{"formula": "AlB2-type HfB2", "sg": "P6/mmm", "xc": "PBE", "bulk modulus [GPa]": 251, "measured": "bulk modulus 210 GPa (298 K, derived from measured Young's and shear moduli; common value for TiB2, ZrB2 and HfB2)"}